{"formula": "CaMnRuAs2", "sg": "I-4m2", "xc": "r2SCAN", "magnetic moment [μB per atom]": 0.0}
{"formula": "La3NiGa10", "sg": "Pmmm", "xc": "r2SCAN", "imaginary dielectric function ε2 (interband only) at 3 eV": 19, "imaginary dielectric function ε2 (interband only) at 5 eV": 8.3}
{"formula": "La2Au2Sn", "sg": "Immm, No. 71", "xc": "r2SCAN", "La 5d orbital occupancy per atom": 2.2, "occupied La 5d band center relative to the Fermi level [eV]": -2.38, "La 4f orbital occupancy per atom": 0.2, "occupied La 4f band center relative to the Fermi level [eV]": -2.06, "Au 5d orbital occupancy per atom": 9.6, "occupied Au 5d band center relative to the Fermi level [eV]": -5.10}
{"formula": "SrCuZn2F8", "sg": "Cmmm, No. 65", "xc": "r²SCAN+U", "calculated Eg (direct) [eV]": 2.63}